DFT results

| crystal | system | method | remark | result |
|---|---|---|---|---|
| M-phase (P21/c) HfO2 (001) film with 6 layers of metal ions and vacuum on both sides | 2×1 cell, bare, doped with 1 Ti for Hf per 53 Å² cell, dopants in the middle layers | LDA on r2SCAN+rVV10 geometries | not checked against measurements | solution energy relative to rutile TiO2 and monoclinic HfO2 0.315 eV per Ti; absolute value of the change in the vacuum potential jump on dopant incorporation 0.02 eV |
| Pca2_1 Hf0.5Zr0.5O2 (001) slab in vacuum (6 cation layers) | polar axis c, Hf and Zr in alternate planes, 1×2 cell, with 2 × (OH⁻ added on the positive face and H⁺ added on the negative face), doped with 1 Ti for Hf per 53 Å² cell, dopants in the outermost cation layer at the polarization's negative face | PBEsol on r2SCAN+rVV10 geometries | not checked against measurements | solution energy relative to rutile TiO2 and monoclinic HfO2 -0.430 eV per Ti |
| Pca2_1 ZrO2 (001) slab in vacuum (6 cation layers) | titanium substituted for zirconium in the surface cation layer on the positive polar side, 1 per 53 Å² (1×2) cell, each cell with 2 OH⁻ added on the positive side and 2 H⁺ on the negative, polar axis along c | r2SCAN+rVV10 | not checked against measurements | solution energy relative to rutile TiO2 and monoclinic ZrO2 -0.668 eV per Ti |